DFT results

1. Si2N2O in Cmc21, vacancy of Si, net spin 0 μB at charge 0 and 1 μB at charge -1, in a metastable form at charge 0: DD-r2SCAN (remark: one charge is never the lowest (negative U)) (0/-) level relative to the valence band maximum 1.74 eV, (0/-) level's depth below the conduction band minimum 6.31 eV
2. hafnium zirconate in Pc, Cu atom occupying a Hf lattice site (Cu(Hf)), total spin moment of 3 μB in the +2 charge state and 4 μB in the +1 charge state, with a metastable structure in the +2 charge state: DFT-r2SCAN (remark: the same atoms are lower as another defect; may be a broken-symmetry spin state; one charge is never the lowest (negative U); the spin is unsure; one charge would lose its carrier to a band; the host itself traps this carrier about as well; this method missed its lab check) (2+/+) level relative to the valence band maximum -0.20 eV, (2+/+) level's depth below the conduction band minimum 4.67 eV